First-principles data

formula  space group  functional  result
CaTiSb(PO4)3  R3c  r2SCAN meta-GGA  magnitude of CQ(Ti) 4.54 MHz; frequency of the uppermost Ti NQR line 0.973 MHz; Vzz(Sb) -40.1 ×10²¹ V/m²; ηQ(Sb) 0.00; magnitude of CQ(Sb) 527 MHz; frequency of the uppermost Sb NQR line 158 MHz
NbMoCo6  P-6m2  r2SCAN meta-GGA  absorption cross section per unit volume of a small sphere in water from 400 to 700 nm 6.2 μm²/μm³; absorption cross section per unit volume of a small sphere in water from 700 to 1350 nm 2.0 μm²/μm³